First-principles data

compound & space group & theory & remark & relative energy E$_{rel}$ (reference: I41md structure) [meV atom⁻¹] \\
\hline
TaAs (tantalum monoarsenide) & Fm$\bar{3}$m, no. 225 & PBE & doubtful: it includes the strain energy of another functional's geometry & 570.2 \\